First-principles data

SnCdO3 [#62] by DFT (r2SCAN) -> compression modulus 186 GPa; vs experiment: SnCdO3 (phase not stated): bulk modulus 185 GPa
IrCaO4 [#4] by DFT (r2SCAN) -> compression modulus 117 GPa
Y3Te2 [#62] by DFT (r2SCAN) -> compression modulus 66 GPa
Al35CoAs36 [#164] by DFT (r2SCAN) -> compression modulus 94 GPa
V4Ge2C [#189] by DFT (r2SCAN) -> compression modulus 166 GPa
osarsite (OsAsS) [#14] by r2SCAN+rVV10 -> compression modulus 190 GPa
GaZnCr4C2 [#187] by r2SCAN+rVV10 -> compression modulus 164 GPa
Ti4Sr3RaO12 [#229] by r2SCAN+rVV10 -> compression modulus 190 GPa
CaAl2Si2-type Mg2BaAs2 [#164] by r2SCAN+rVV10 -> compression modulus 51 GPa
Sn2Co2Th [#129] by DFT (r2SCAN) -> compression modulus 103 GPa
PrTlTe2 [#166] by r2SCAN+rVV10 -> compression modulus 34 GPa
Ge3TeSe2 [#164] by r2SCAN+rVV10 -> compression modulus 31 GPa
Co4ThNd [#47] by DFT (r2SCAN) -> compression modulus 105 GPa
Ru3Ta2Ce [#123] by DFT (r2SCAN) -> compression modulus 188 GPa
ordered ScSe0.25S0.75 [#65] by DFT (r2SCAN) -> compression modulus 100 GPa
Bi2La4Te [#122] by r2SCAN+rVV10 -> compression modulus 57 GPa
K2PdS2 [Immm] by DFT (r2SCAN) -> compression modulus 38 GPa
PrIn2Bi [P4/mmm] by DFT (r2SCAN) -> compression modulus 54 GPa
MnLaSb2 [#129] by r2SCAN+rVV10 -> compression modulus 66 GPa
Mo3Y2O12 [#32] by DFT (r2SCAN) -> compression modulus 47 GPa
L12 Ir3U by DFT (r2SCAN) -> compression modulus 274 GPa
Hg4Te2SeS [I-4] by r2SCAN+rVV10 -> compression modulus 46 GPa
AgNi6La12 [#204] by DFT (r2SCAN) -> compression modulus 38 GPa
ZnFeTiP3O12 [#161] by r2SCAN+U -> compression modulus 146 GPa